Computed values

MACE-MPA-0 (machine-learned potential) gives VTa₅C₃ (space group P3m1) a shear modulus (Hill average) of 123.7 GPa, a Young's modulus (Hill average) of 322.6 GPa, an elastic constant C11 of 473.7 GPa, an elastic constant C12 of 163.9 GPa, an elastic constant C13 of 175.8 GPa and an elastic constant C33 of 490.2 GPa.
DFT-LDA predicts that PtNO₂F₆ (space group Cmmm) (at 3 GPa) (remark: doubtful: the run may have ended in a false, metastable or unconverged electronic or spin state) has a volume of 10.7 Å³/atom.
GGA-PBEsol predicts that GaAl₂B₂P₅ (space group Cm) (+1.5% uniaxial strain along [010]) has a volume of 16.6 Å³/atom.
SevenNet-0 (machine-learned potential) predicts that CdAl₂Pd₉ (space group P-3m1) has an energy of formation of -0.50 eV/atom.